## amorphous Ga-Zn-O with Ga:Zn = 2:1, O atom (bonded to 2 Ga and 1 Zn; 3.97 Å from the defect) at an O vacancy holding one H (charge -1; as H on metal; the missing O was bonded to 2 Ga and 1 Zn; nearest metals Ga at 1.7 Å, Zn at 2.0 Å, Ga at 2.5 Å, Zn at 3.0 Å and Ga at 3.1 Å)
r²SCAN results
remark: not checked against measurements; a learned potential made the glass; metals trap two of the electrons; without the cell's charged background, about 0.2 eV higher per unit of positive charge; with the core hole its sign may differ
ΔE_B(O 1s, initial state) with respect to the pristine-film O average: -0.49 eV
initial-state O 1s core-level shift (CLS) from the same atom's binding energy in the pristine structure: -0.13 eV

## amorphous Ga-Zn-O with Ga:Zn = 5:1, O atom (bonded to 2 Ga and 1 Zn; 3.40 Å from the defect) at interstitial H (charge -1; as H on metal; nearest metals Ga at 1.6 Å, Ga at 2.6 Å, Ga at 2.7 Å, Ga at 2.8 Å and Zn at 2.9 Å)
r²SCAN results
remark: not checked against measurements; a learned potential made the glass; usually not the lowest form at this charge; without the cell's charged background, about 0.2 eV higher per unit of positive charge; with the core hole its sign may differ
ΔE_B(O 1s, initial state) with respect to the pristine-film O average: -0.03 eV
initial-state O 1s core-level shift (CLS) from the same atom's binding energy in the pristine structure: 0.23 eV

## amorphous 2:3:1 indium-gallium-zinc oxide, O atom (bonded to 3 Ga; 2.81 Å from the defect) at an O vacancy holding two H (charge +2; as one H on metal and a hydroxyl; the missing O was bonded to 1 In and 2 Ga; nearest metals Ga at 1.9 Å, In at 1.9 Å, Ga at 3.1 Å, Ga at 3.2 Å and Ga at 3.6 Å)
r²SCAN results
remark: not checked against measurements; a learned potential made the glass; includes a lasting rearrangement of the glass; without the cell's charged background, about 0.2 eV higher per unit of positive charge; with the core hole its sign may differ
ΔE_B(O 1s, initial state) with respect to the pristine-film O average: 1.14 eV
initial-state O 1s core-level shift (CLS) from the same atom's binding energy in the pristine structure: 0.60 eV

## a-InGaZnO4 (cooling rate 3 K/ps), O atom (bonded to 1 In, 2 Ga and 1 Zn; to 1 In, 1 Ga and 2 Zn without the defect; 3.98 Å from the defect) at an O vacancy (charge +2; the missing O was bonded to 2 In and 1 Ga; nearest metals In at 2.0 Å, Ga at 2.1 Å, Ga at 2.5 Å, In at 2.7 Å and Ga at 3.3 Å)
r²SCAN results
remark: not checked against measurements; a learned potential made the glass; without the cell's charged background, about 0.2 eV higher per unit of positive charge; with the core hole its sign may differ
ΔE_B(O 1s, initial state) with respect to the pristine-film O average: 0.47 eV
initial-state O 1s core-level shift (CLS) from the same atom's binding energy in the pristine structure: 0.29 eV

## amorphous In-Zn oxide (In:Zn = 1:3), O atom (bonded to 2 In and 1 Zn; 2.64 Å from the defect) at an O vacancy (charge +2; the missing O was bonded to 1 In and 3 Zn; nearest metals Zn at 2.2 Å, Zn at 2.2 Å, In at 2.6 Å, Zn at 2.6 Å and Zn at 3.5 Å)
r²SCAN results
remark: not checked against measurements; a learned potential made the glass; without the cell's charged background, about 0.2 eV higher per unit of positive charge; with the core hole its sign may differ
ΔE_B(O 1s, initial state) with respect to the pristine-film O average: 0.32 eV
initial-state O 1s core-level shift (CLS) from the same atom's binding energy in the pristine structure: 0.49 eV

## amorphous In-Ga-O with In:Ga = 2:1, O atom (bonded to 2 In and 2 Ga; 2.54 Å from the defect) at an O vacancy holding one H (charge -1; as H on metal; the missing O was bonded to 2 In and 2 Ga; nearest metals In at 1.6 Å, In at 2.0 Å, Ga at 2.2 Å, Ga at 3.0 Å and Ga at 3.3 Å)
r²SCAN results
remark: not checked against measurements; a learned potential made the glass; it may ionize in a larger cell; metals trap two of the electrons, and in HSE06 such forms are almost never as stable as charge +1; includes a lasting rearrangement of the glass; without the cell's charged background, about 0.2 eV higher per unit of positive charge; with the core hole its sign may differ
ΔE_B(O 1s, initial state) with respect to the pristine-film O average: 0.36 eV
initial-state O 1s core-level shift (CLS) from the same atom's binding energy in the pristine structure: -0.04 eV

## amorphous 1:4:1 indium-gallium-zinc oxide, O atom (neighbours Ga at 1.90 Å (which has 4 O), Ga at 1.91 Å (5 O), In at 2.18 Å (5 O)), pristine, quenched model 5
r²SCAN results
remark: not checked against measurements; a learned potential made the glass
ΔE_B(O 1s, initial state) with respect to the pristine-film O average: 0.38 eV

## amorphous 1:3:6 indium-gallium-zinc oxide, O atom (bonded to 1 Ga and 3 Zn; 3.09 Å from the defect) at an O vacancy (charge 0; the missing O was bonded to 1 Ga and 3 Zn; nearest metals Zn at 1.5 Å, Ga at 2.2 Å, Zn at 2.4 Å, Zn at 2.6 Å and Ga at 3.1 Å)
r²SCAN results
remark: not checked against measurements; a learned potential made the glass; it may ionize in a larger cell; with the core hole its sign may differ
ΔE_B(O 1s, initial state) with respect to the pristine-film O average: 0.31 eV
initial-state O 1s core-level shift (CLS) from the same atom's binding energy in the pristine structure: -0.04 eV

## amorphous In-Ga oxide (In:Ga = 1:2), O atom (neighbours Ga at 1.77 Å (which has 4 O), In at 2.13 Å (4 O), In at 2.14 Å (6 O); 2.95 Å from the defect) at an O vacancy (charge 0; the missing O was bonded to 3 Ga; nearest metals Ga at 1.5 Å, In at 2.2 Å, Ga at 2.8 Å, Ga at 2.9 Å and Ga at 3.4 Å)
r²SCAN results
remark: not checked against measurements; a learned potential made the glass; with the core hole its sign may differ
ΔE_B(O 1s, initial state) with respect to the pristine-film O average: -0.70 eV
initial-state O 1s core-level shift (CLS) from the same atom's binding energy in the pristine structure: -0.65 eV

## amorphous In-Ga-Zn oxide (In:Ga:Zn = 1:2:1), O atom (bonded to 2 Ga and 1 Zn; to 2 Ga and 2 Zn without the defect; 2.73 Å from the defect) at an O vacancy holding two H (charge +2; as one H on metal and a hydroxyl; the missing O was bonded to 2 Ga and 1 Zn; nearest metals Ga at 1.6 Å, Zn at 2.7 Å, Ga at 2.8 Å, Ga at 2.8 Å and Ga at 3.1 Å)
r²SCAN results
remark: not checked against measurements; a learned potential made the glass; without the cell's charged background, about 0.2 eV higher per unit of positive charge; with the core hole its sign may differ
ΔE_B(O 1s, initial state) with respect to the pristine-film O average: 0.09 eV
initial-state O 1s core-level shift (CLS) from the same atom's binding energy in the pristine structure: -0.25 eV

## amorphous Ga-Zn-O with Ga:Zn = 1:2, O atom (bonded to 4 Zn; 2.96 Å from the defect) at an O vacancy (charge 0; the missing O was bonded to 1 Ga and 3 Zn; nearest metals Zn at 1.6 Å, Zn at 1.7 Å, Ga at 1.8 Å, Zn at 2.3 Å and Zn at 3.5 Å)
r²SCAN results
remark: not checked against measurements; a learned potential made the glass; with the core hole its sign may differ
ΔE_B(O 1s, initial state) with respect to the pristine-film O average: -0.08 eV
initial-state O 1s core-level shift (CLS) from the same atom's binding energy in the pristine structure: -0.01 eV

## amorphous 2:1:3 indium-gallium-zinc oxide, O atom (bonded to 3 In and 1 Zn; 2.59 Å from the defect) at interstitial H (charge -1; as H on metal; nearest metals In at 1.9 Å, In at 2.5 Å, In at 2.5 Å, Zn at 2.5 Å and Ga at 2.7 Å)
r²SCAN results
remark: not checked against measurements; a learned potential made the glass; usually not the lowest form at this charge; without the cell's charged background, about 0.2 eV higher per unit of positive charge; with the core hole its sign may differ
ΔE_B(O 1s, initial state) with respect to the pristine-film O average: 0.14 eV
initial-state O 1s core-level shift (CLS) from the same atom's binding energy in the pristine structure: -0.33 eV